First-principles data

## TlBiTi2O6 in P4/mmm
r2SCAN+rVV10 results
remark: without LO-TO splitting
top zone-centre optical mode: 996 cm-1

## calciotantite (CaTa4O11), (21-30)-oriented surface
DFT (r2SCAN) results
specific surface energy: 1.26 J m⁻²

## potassium cyanamide in P6_3mc
DFT (r2SCAN) results
enthalpy of formation: -0.52 eV per atom

## KGeSiH in C2/m
DFT (r2SCAN) results
volume: 20.8 Å3/atom

## MnP-type nickel germanide
PBEsol, Reuss's bound at 300 K results
PBEsol Reuss bulk modulus KR at room temperature: 145 GPa

## Ti2Tc3CoGe2 in P-4m2
DFT (r2SCAN) results
volumetric mass density: 8.96 g/cm3
energy above the convex hull of competing phases: 107 meV atom⁻¹
cohesive energy: 5.49 eV per atom
DOS at the Fermi level: 0.67 per eV per atom

## LaMgO(BO3) in Pnma
hybrid DFT (HSE06) results
computed band gap: 6.35 eV

## MgZn3Ti2O8 in P222_1
DFT (r2SCAN) results
computed band gap: 2.80 eV

## SrPd3 in Pm-3m
DFT (r2SCAN) results
planar-surface αs: 51 %
quasi-static Q_LSPR (−ε1/ε2) at 633 nm: 0.09
R at 633 nm: 57 %
daylight transmittance at a film thickness of 10 nm: 32 %
633 nm reflectivity contrast between light polarizations: 0 points
ratio of the second-largest to the largest principal plasma energy: 1

## LiTi2S4 in C2/m
DFT (r2SCAN) results
volume: 18.0 Å3/atom

## Pb3(CN2)S2 in C2/m
hybrid DFT (HSE06) results
computed direct gap Eg^dir: 2.38 eV

## zinc phosphorus triselenide in C2/m
hybrid DFT (HSE06) results
computed direct gap Eg^dir: 2.56 eV

## SrSn4 in Cmcm
DFT (r2SCAN) results
magnetic moment per atom: 0.00 Bohr magnetons per atom

## LiSr2Zn2Ga in P-6m2
DFT (r2SCAN) results
enthalpy of formation: -0.24 eV per atom

## CsRbSc2O4 in Pm
DFT (r2SCAN) results
magnetic moment per atom: 0.00 Bohr magnetons per atom

## La3Sb5O12 in I-43m
DFT (r2SCAN) results
magnetic moment per atom: 0.00 Bohr magnetons per atom

## HgInAlS4 in I-4
DFT (r2SCAN) results
volumetric mass density: 4.50 g/cm3
energy above the convex hull of competing phases: 15 meV atom⁻¹

## RuPS in P2_1/c
DFT (r2SCAN) results
enthalpy of formation: -0.69 eV per atom

## CuIn5S8 thiospinel
DFT (r2SCAN) results
ε_inf: 7.51
wavenumber of the softest optical phonon: 52 cm-1
maximum phonon frequency ω_max at Γ (with NAC): 361 cm-1
largest principal refractive index: 2.74
average In BEC: 3.42 e

## CdInGaTe4 in I-4
r2SCAN+rVV10 results
computed Kane energy EP of the lowest direct interband transition: 7.53 eV
computed absorption onset offset E_onset − Eg: 0.07 eV

## CuScSnS3 in Cmc2_1
DFT (r2SCAN) results
enthalpy of formation: -1.13 eV per atom

## defect chalcopyrite cadmium thiogallate
DFT (r2SCAN) results
ε_inf: 5.43
observed: electronic permittivity = 6.2 (along c, 300 K)

## copper(I) sulfide in P42_12
hybrid DFT (HSE06) results
computed band gap: 0.00 eV
observed: Cu2S (chalcocite, P21/c): band gap = 1.2 eV (direct)

## ScMgRuAg2 in I4mm
DFT (r2SCAN) results
volumetric mass density: 7.44 g/cm3
cohesive energy: 3.81 eV per atom
DOS at the Fermi level: 0.346 per eV per atom

## KGa3Ge in I4mm
phonons alone in r2SCAN, at 300 K results
electron mean free path λ at room temperature (r2SCAN): 8.4 nm

## Ti3O4(OH)4 in C2
DFT (r2SCAN) results
enthalpy of formation: -2.35 eV per atom

## lithium thiocyanate in Pmn2_1
r2SCAN, of the electrons alone, at long wavelengths results
refractive index: 1.799
birefringence δ: 0.334

## As2Te in P-3m1, no spin
r2SCAN+D4 results
volumetric mass density: 6.60 g/cm3
DOS at the Fermi level: 0.454 per eV per atom

## Ca3Pb4Ge in I4/mcm
DFT (r2SCAN) results
volume: 29.0 Å3/atom

## BiFeS in P21/c, no spin
DFT (r2SCAN) results
computed direct gap Eg^dir: 0.53 eV

## HgTaS2 in Aem2
rev-vdW-DF2 results
volume: 21.9 Å3/atom

## TlAgZrTe3 in Cmc2_1
DFT (r2SCAN) results
volumetric mass density: 7.16 g/cm3
energy above the convex hull of competing phases: 32 meV atom⁻¹
cohesive energy: 3.57 eV per atom